DFT results

At the RPBE ΔSCF on r²SCAN+rVV10 geometries level, a surface Ta atom (bonded to 10 Ta, and to Cl and W of the adsorbate; 0.2 Å above the adsorbate-free surface's top heavy atom) beside reacted WCl5 (split into ClW (on Ta) and 4 × Cl (on Ta)) on adsorbate-free Ta (110) facet (0.81 nm⁻² coverage) (remark: its lab check passed, but had no case like this; other products may be lower) shows a Ta 4f7/2 core-level binding energy relative to EF (calibrated against one experimental peak) of 22.20 eV and a Ta 4f7/2 chemical shift referenced to the substrate's own Ta 4f7/2 line of 0.64 eV. According to RPBE ΔSCF on r²SCAN+rVV10 geometries, a surface Ta atom (bonded to 4 N, and to O and C of the adsorbate; 0.5 Å below the adsorbate-free surface's top heavy atom; one of 2 alike) beside intact adsorbed CO2 on TaN(100) (cubic, clean, distorted) (0.65 nm⁻² coverage) (remark: its lab check passed, but had no case like this; the thin slab distorts; the surface is metastable, as it has a lower form; the slab is probably too thin, so it may be 0.4 eV off; its calibration, in a metal, may not carry over; a bond of the surface opens) has a Ta 4f7/2 core-level binding energy relative to EF (calibrated against one experimental peak) of 23.69 eV.